DFT results

AgCuGa in P-6m2, neutral B interstitial, 36-atom cell by HSE06 → electronic DOS in a window of about ±0.4 eV centered on the Fermi energy 0.236 states/eV per atom
tetragonal AlGaLaY in I-4m2 by MGGAC → electronic DOS in a window of about ±0.4 eV centered on the Fermi energy 0.362 states/eV per atom
tetragonal GaPtZr4 in I422, Y atom occupying a Zr lattice site (Y_Zr), substitution level 1/16 by r²SCAN → electronic DOS in a window of about ±0.4 eV centered on the Fermi energy 1.017 states/eV per atom
tetragonal CoNi4Si10 in I4/m by vdW-DF-C09 → electronic DOS in a window of about ±0.4 eV centered on the Fermi energy 0.224 states/eV per atom